First-principles data

## ordered In0.75Ga0.25P (P-43m), -3.6% [110] uniaxial strain
PET-OMat-S (machine-learned potential) results
lowest zone-centre optic mode frequency (negative when imaginary): 64.03 cm⁻¹

## hexagonal CdSe
AM05 results
lowest zone-centre optic mode frequency (negative when imaginary): 33.68 cm⁻¹

## Pb1 Se8 Sn3 (Cmmm)
PET-OMat-S (machine-learned potential) results
ΔHf: -0.09 eV atom⁻¹

## Co2 Ru1 Si6 (Immm), 2.5 GPa
PBEsol results
DOS within ~0.2 eV of EF: 0.435 states/eV per atom

## Sn3SiO8 (Immm)
revPBE results
remark: doubtful: it includes the strain energy of another functional's geometry
ΔHf: -1.59 eV atom⁻¹

## Al2 Cu4 Pt1 (R3m), -1.6% [0001] uniaxial strain
PBE results
theoretical energy gap: 0.00 eV

## Al1 Te4 V1, atomically thin sheet
HSE06 results
magnetic moment per atom: 0.01 μB/atom

## ordered Mg0.5Cd0.25Zn0.25Se (C2/m)
revPBE results
remark: doubtful
electron effective mass m*: 0.23 m0